First-principles data

compound & symmetry & case & method & remark & E$_{surf}$ [J/m2] \\
\hline
tetragonal hafnium tantalum carbide (HfTaC$_{2}$) & #129 & (100) surface, 6.4 Å thick layer & PET-OMat-S (machine-learned potential) & - & 3.1 \\
Mg2Pt & I4/mcm & (101) surface, 14.7 Å film & rMS-RPBEl & doubtful: it includes the strain energy of another functional's geometry & 1.2 \\
tetragonal intermetallic Nb$_{2}$Pd(100) slab & #140 & 9.5 Å thick layer & MACE-MPA-0 (machine-learned potential) & - & 2.0 \\
trigonal barium strontium palladium phosphide (BaSrPd$_{2}$P$_{2}$) & #164 & (11$\bar{2}$0) surface, 6.2 Å thick layer & hybrid DFT (HSE06) & doubtful: it includes the strain energy of another functional's geometry & 0.9 \\
orthorhombic technetium phosphide (TcP$_{3}$) & #62 & (010) surface, 7.7 Å thick layer & DFT (PBEsol) & - & 1.7 \\
trigonal intermetallic Ni$_{2}$AgIn(10$\bar{1}$0) slab & #164 & 5.8 Å thick layer & DFT (LDA) & doubtful: it includes the strain energy of another functional's geometry & 1.6 \\
rhombohedral hafnium telluride (Hf$_{2}$Te$_{3}$) & #148 & (10$\bar{1}$0) surface, 7.9 Å thick layer & vdW-DF-cx & doubtful: it includes the strain energy of another functional's geometry & 0.8 \\
orthorhombic barium triselenide (BaSe$_{3}$) & #63 & (001) surface, 5.8 Å thick layer & DFT (PBEsol) & - & 0.2 \\